Simulation summary

- VMnFe [P3m1]: r2SCAN permittivity at 633 nm (ε1) 2.9, permittivity at 633 nm (ε2) 28
- Fr3K(SeO3)2 [P-3m1]: HSE06 calculated band gap 5.38 eV
- Tl3ZnBr5 [I4/mcm]: r2SCAN+rVV10 mean Bader charge (Tl) 0.70 e, mean Bader charge (Zn) 1.01 e, mean Bader charge (Br) -0.62 e
- AgCu2RuF8 [P-1]: HSE06 calculated band gap 2.06 eV